Computed values

amorphous InGaZnO_x (In/Ga/Zn molar ratio 2/1/1), O atom (bonded to 1 In, 1 Ga and 1 Zn at 1.83 to 2.17 Å), quenched sample no. 8, free of defects | r2SCAN (remark: such values missed their lab check; a learned potential made the glass) | ¹⁷O quadrupolar coupling constant C_Q 2.25 MHz | electric-field-gradient (EFG) asymmetry η 0.42